Simulation summary

At the LAK level, Na2MgSeS (I212121) (remark: doubtful: the cell isn't fully relaxed) shows a hole effective mass m_h* harmonically averaged over directions of 4.133 m_0 and an energy of mixing ΔE_mix (reference states: Na2MgSe2 and Na2MgS2, both in space group P-4m2) of 2.230 meV atom⁻¹.
According to PBE, Ba4Zn3CdO4Se4 (Pm) (remark: doubtful) has a hole effective mass m_h* harmonically averaged over directions of 0.629 m_0.
According to LDA, an ultrathin sheet of PbI2 (Cmce) (2 ML) (remark: doubtful) has a hole effective mass m_h* harmonically averaged over directions of 1.121 m_0.
According to PBEsol, ordered GaTa0.25Nb0.75O4 (I-42m) has a hole effective mass m_h* harmonically averaged over directions of 1.238 m_0, a Hill-averaged shear modulus G_H of 49.53 GPa, a Young's modulus E in the Hill approximation of 136.2 GPa, a maximum phonon frequency at Γ (simulation cell) of 914.3 cm-1 and an energy of mixing ΔE_mix (reference states: GaNbO4 and GaTaO4, both in space group I-4m2) of 0.192 meV atom⁻¹.
At the PBEsol+D3 level, CaCdSn2O6 (R3) shows a hole effective mass m_h* harmonically averaged over directions of 2.088 m_0.
At the PBE level, Ge4SOSeTe (Pm) shows a hole effective mass m_h* harmonically averaged over directions of 0.472 m_0.
According to mBJ, MgSn4Se3Te2 (Cm) has a hole effective mass m_h* harmonically averaged over directions of 0.135 m_0.
At the optB88-vdW level, an ultrathin sheet of MoSSe (Imm2) (1-layer) shows a hole effective mass m_h* harmonically averaged over directions of 0.673 m_0.
At the PBE level, W3S4Se2 (Cm) shows a hole effective mass m_h* harmonically averaged over directions of 0.690 m_0.
At the LDA level, an ultrathin sheet of TlGaSeTe (P3m1) (2 ML) shows a hole effective mass m_h* harmonically averaged over directions of 1.322 m_0.
According to RPBE+D3, ordered CdBr1.5Cl0.5 (Fmm2) has a hole effective mass m_h* harmonically averaged over directions of 1.022 m_0.
At the LDA level, GeSb2SeTe3 (R3m) (remark: doubtful: the gap is so narrow that the bands may be inverted) shows a hole effective mass m_h* harmonically averaged over directions of 0.100 m_0.
At the PBEsol level, Sr2ZrPbO6 (Fm-3m) (remark: doubtful) shows a hole effective mass m_h* harmonically averaged over directions of 1.244 m_0.
At the PBEsol level, ordered YSc0.5AlIn0.5N3 (C2/m) shows a hole effective mass m_h* harmonically averaged over directions of 0.365 m_0 and an energy of mixing ΔE_mix (reference states: Y2Sc3InN6 and Y2Al3InN6, both in space group C2/m) of 49.76 meV atom⁻¹.
At the rev-vdW-DF2 level, an ultrathin sheet of Sn3V2O8 (C2) (1-layer) shows a hole effective mass m_h* harmonically averaged over directions of 1.440 m_0.
At the r2SCAN level, NaLiBi2O6 (R32) (remark: doubtful) shows a hole effective mass m_h* harmonically averaged over directions of 4.273 m_0.
According to r2SCAN, Zn4HfSnO8 (F-43m) (remark: doubtful) has a hole effective mass m_h* harmonically averaged over directions of 1.864 m_0.
At the revTPSS level, CsSnICl2 (P4/mmm) shows a hole effective mass m_h* harmonically averaged over directions of 0.070 m_0.
At the PBE+D3(BJ) level, an ultrathin sheet of PtS2 (P-3m1) (1-layer) (remark: doubtful) shows a hole effective mass m_h* harmonically averaged over directions of 1.835 m_0.
According to PBE, ordered Mo0.5W0.5Se0.5Te1.5 (Pmm2) (remark: doubtful) has a hole effective mass m_h* harmonically averaged over directions of 0.697 m_0.
At the r2SCAN level, Sc4InAl2GaN8 (P2/m) shows a hole effective mass m_h* harmonically averaged over directions of 0.325 m_0.
At the PBE level, α-Si3N4 (P31c) shows a hole effective mass m_h* harmonically averaged over directions of 1.397 m_0.
At the LDA level, ordered InAl0.5Ga0.5O3 (R3) (remark: doubtful) shows a hole effective mass m_h* harmonically averaged over directions of 1.803 m_0.
At the PBE level, Li2ZnGe2O6 (P2) shows a hole effective mass m_h* harmonically averaged over directions of 4.015 m_0.
According to PBEsol, Al2CS (R3m) has a hole effective mass m_h* harmonically averaged over directions of 0.481 m_0, a Hill-averaged shear modulus G_H of 59.38 GPa, a Young's modulus E in the Hill approximation of 148.3 GPa, a single-crystal elastic constant C11 of 223.5 GPa and a single-crystal elastic constant C12 of 67.22 GPa.
At the PBE level, ordered YTa0.5Nb0.5O4 (C222) (remark: doubtful) shows a hole effective mass m_h* harmonically averaged over directions of 2.888 m_0.
At the PBE level, LiBiI4 (Imma) (remark: doubtful) shows a hole effective mass m_h* harmonically averaged over directions of 1.559 m_0.
According to PBE, ordered Sc0.5Al0.25In0.25N (Pmm2) (remark: doubtful) has a hole effective mass m_h* harmonically averaged over directions of 0.610 m_0.
At the GLLB-SC level, an ultrathin sheet of ZrSeS shows a hole effective mass m_h* harmonically averaged over directions of 0.244 m_0.
At the optB88-vdW level, ordered W0.5Mo0.5Se2 (Pmma) shows a hole effective mass m_h* harmonically averaged over directions of 0.967 m_0.
According to PBEsol, Na2Se3 (Cmc21) has a hole effective mass m_h* harmonically averaged over directions of 0.508 m_0.
At the PBE level, ScInSi2O7 (C2) shows a hole effective mass m_h* harmonically averaged over directions of 2.434 m_0, a Hill-averaged shear modulus G_H of 65.20 GPa and a Young's modulus E in the Hill approximation of 171.3 GPa.